Calculations on NH4NaLi2Lu3Be2F17 (R3) with HSE06 yield a calculated least direct gap of 8.89 eV.

With r2SCAN, we obtain for Sr2CdSiF2 (P63/mmc) a bulk modulus of 54 GPa.

Calculations on the AlN/Al0.75Ga0.25N interface, strained to GaN (0001) with HSE06+SOC yield an electron barrier from the first layer into the second of -0.446 eV, a calculated first layer's gap of 5.08 eV and a calculated second layer's gap of 4.54 eV.

With r²SCAN+rVV10, we obtain for cubic MgAl2O4(110) covered by cubic FeCo(110) (remark: this method failed a lab check: work of separation) a work of separation of 1.44 J/m².

With r²SCAN+rVV10, we obtain for YCuSn (P63mc) a formation energy of -0.70 eV per atom.

Calculations on orthorhombic Sr2SnS4(100) covered by TiO2(101) (I41/amd) with r²SCAN+rVV10 yield a work of separation of 0.620 J/m², a shortest distance across of 2.43 Å and an interface dipole of 1.13 eV.

Calculations on TiAl(101) on top of AlF3(11−20) with r²SCAN+rVV10 (remark: this method failed a lab check: a work of adhesion's change between two substrates) yield a work of separation of 0.800 J/m², a work of adhesion (at most twice the metal's surface energy) of 0.804 J/m² and a contact angle of 127 degrees.

Calculations on rhombohedral Cs2O(0001) covered by anti-ThCr2Si2-type La2BiO2(101) with r²SCAN+rVV10 yield a shortest distance across of 2.21 Å and an interface dipole of 1.15 eV.